CsZr2N3 in I4/mmm by r²SCAN → calculated E$_g$^dir 1.29 eV
C in Fd-3m by HSE → calculated E$_g$^dir 6.99 eV; vs experimental value: smallest direct gap = 7.3 eV (diamond, 298 K)
Bi$_2$GeO$_5$ in Cmc2$_1$, orthorhombic by HSE → calculated E$_g$^dir 3.86 eV, calculated energy gap including spin-orbit interaction 3.48 eV; vs experimental value: Bi2GeO5 (orthorhombic, Cmc21): optical gap = 3.35 eV (powder, nanostructure, from absorption edge near 370 nm, nanosheet microflowers, UV-vis diffuse reflectance)
Zn2SnO4 in P4122 by HSE → calculated E$_g$^dir 3.26 eV